First-principles data

When rhombohedral Fe3AlC(11-20) surface in R-3m, #166 (terminated by a half-occupied layer of Fe over FeAlC) is calculated with DFT (r2SCAN), the workfunction is 4.43 eV.

We ran DFT (r2SCAN) on tetragonal SrCu3O4(100) surface in P4/mmm, #123 (terminated by a half-occupied layer of SrCu over 2 O) and found that its surface relaxation Δz of the outer Sr atoms (relative to the slab center, outward positive) is -0.73 Å and its surface relaxation Δz of the outer Cu atoms (relative to the slab center, outward positive) is -1.17 Å.